First-principles data

* O interstitial near the SiO2–Si(110) interface, 4.8 Å into the amorphous SiO2 from interface 1, bonded to 2 Si at charge 0, bonded to 2 Si at charge -2: r²SCAN (remark: one site in one model; a metastable level in HSE06; the defect moves or rebonds away from this site; its depth differs with its charge; the same calculation in HSE06 missed its lab check) thermodynamic transition level ε(0/-1) relative to the Si valence band maximum 0.31 eV
* a Si vacancy near the interface of Si3N4 on Si(001), 9.3 Å into the Si from interface 1, at a site bonded to 4 Si: TASK (remark: one site in one model; the defect moves or rebonds away from this site; the carrier is trapped on other atoms nearby; the same calculation in HSE06 missed its lab check) thermodynamic transition level ε(-1/-2) relative to the Si valence band maximum 0.86 eV